Within DFT-HSE06, a Si vacancy near the heterointerface of Si0.5Ge0.5 coherently grown on Si(001) (4.9 Å into the Si0.5Ge0.5 from interface 1, at a site bonded to 2 Ge + 2 Si) (remark: one site in one model; this method missed its lab check) is found to have a defect level above the Si0.5Ge0.5 VBM for a change of charge from 0 to -1 with atoms frozen in the initial-state geometry of 0.49 eV, an energy gained by relaxing the defect in charge state -1 from the geometry of charge state 0 of 0.14 eV, a defect level above the Si0.5Ge0.5 VBM for a change of charge from -1 to 0 with atoms frozen in the initial-state geometry of 0.23 eV, an energy gained by relaxing the defect in charge state 0 from the geometry of charge state -1 of 0.13 eV and a mass-weighted structural difference between the equilibrium geometries in charge states 0 and -1 of 2.9 amu^½ Å.
a Si₂Ge-back-bonded Ge dangling bond near the interface of SiO2 with strain-free Si0.5Ge0.5(001) (0.9 Å into the Si0.5Ge0.5 from interface 1) was studied in DFT-HSE06 (remark: one site in one model; this method failed its lab check on Si and SiC), where its defect level above the Si0.5Ge0.5 VBM for a change of charge from 0 to -1 with atoms frozen in the initial-state geometry equals 0.84 eV, its energy gained by relaxing the defect in charge state -1 from the geometry of charge state 0 equals 0.53 eV, its defect level above the Si0.5Ge0.5 VBM for a change of charge from -1 to 0 with atoms frozen in the initial-state geometry equals -0.25 eV, its energy gained by relaxing the defect in charge state 0 from the geometry of charge state -1 equals 0.55 eV and its mass-weighted structural difference between the equilibrium geometries in charge states 0 and -1 equals 4.9 amu^½ Å.